Calculated properties

formula	space group	case	measured	functional	remark	result
VSe₂	R3m, No. 160	isolated sheet, number of layers: 1	-	HSE06+D3	-	electron affinity 5.17 eV
rock-salt PbSe	Fm-3m	-	bulk modulus 54.1 GPa (298 K)	HISS	-	bulk modulus 54 GPa
Hf2CoCu3Al2	P3m1	-	-	rev-vdW-DF2	-	density of states within about 0.4 eV of the Fermi level 0.528 states/eV per atom
ordered Ga₀.₄Al₀.₆N	Imm2, No. 44	Cd substitutional on Ga, 1 of 10 replaced	-	r²SCAN	-	substitution energy 4.16 eV
TiMo₃Ga₂C₂	P3m1, No. 156	W substitutional on Mo (site 2 of 3), 1 of 12 replaced	-	HSE	-	substitution energy 0.42 eV
TiRuSi	Pnma, No. 62	neutral vacancy on the Ti sublattice, 24-atom supercell	-	rSCAN	doubtful: the average over energy may be far from the value at the Fermi level itself, and can even change the other way	density of states within about 0.4 eV of the Fermi level 0.578 states/eV per atom
Hf₅Zn	Cmmm, No. 65	Zr substitutional on Hf (site 1 of 3), 1 of 30 replaced	-	r²SCAN	-	substitution energy -0.14 eV
Co₃Pt	I4/mmm, No. 139	(100)-oriented surface, slab thickness = 3.6 Å	-	r²SCAN+SOC	-	work function 4.72 eV
SnS	P4/m, No. 83	Sb substitutional on S (site 1 of 2), 1 of 16 replaced	undoped SnS (orthorhombic, Pnma): band gap 1.08 eV (single crystal, 300 K, indirect, optical absorption)	HSE	-	calculated widest gap near the Fermi level 0.570 eV; calculated gap between filled and empty levels 0.000 eV
LaZr₈	I4/mmm, No. 139	neutral He at an interstitial site, 27-atom supercell	-	BEEF-vdW	-	density of states within about 0.4 eV of the Fermi level 1.339 states/eV per atom
ordered MoS₁.₅Te₀.₅	P2/m, No. 10	neutral vacancy on the S sublattice (site 1 of 3), 24-site supercell, all Δμ = 0 relative to the elemental phases	-	rVV10	-	formation energy 3.39 eV
HfSn₃Se₈	P1̄, No. 2	P substitutional on Se (site 1 of 4), 1 of 16 replaced	-	rVV10	-	lattice constant a 3.913 Å; lattice constant b 6.866 Å; lattice constant c 12.41 Å; mean distance from the doped site to its 3 nearest neighbours 2.660 Å; change in volume per atom -1.225 %